Simulation summary

At the MACE-MPA-0 (machine-learned potential) level, NiCoCr6Nb2Ti2 (P2/m, No. 10) shows a bulk modulus of 190 GPa.

According to SevenNet-l3i5 (machine-learned potential), CoIr2Sc (P4/mmm, No. 123) has a bulk modulus of 213 GPa.

At the HSE06 hybrid DFT level, HgCu5 (Cmmm, No. 65) shows a bulk modulus of 115 GPa.

According to r2SCAN meta-GGA, BiInAg2I6 (R3, No. 146) has a bulk modulus of 12 GPa.

According to r2SCAN meta-GGA, LaLuBi2 (P4/mmm) has a bulk modulus of 54 GPa.

At the PET-OMAD-S (machine-learned potential) level, ZnSnBi2 (I-42d) shows a bulk modulus of 39 GPa.

At the r2SCAN meta-GGA level, RhMnZrGe (F-43m, No. 216) shows a bulk modulus of 197 GPa.

According to PET-OMat-S (machine-learned potential), RhHf3 (Cmcm, No. 63) (with the lattice vectors of Ti3Rh) has a bulk modulus of 272 GPa.

At the EAM (force field) level, NiPt2Ta (Pmmn, No. 59) shows a bulk modulus of 204 GPa.

According to SevenNet-0 (machine-learned potential), Hf3SiO (Cmcm, No. 63) has a bulk modulus of 170 GPa.

At the MACE-MPA-0 (machine-learned potential) level, SnCr7 (Pm-3, No. 200) shows a bulk modulus of 193 GPa.

According to PET-OMAD-S (machine-learned potential), InZnMg (C2/m, No. 12) has a bulk modulus of 50 GPa.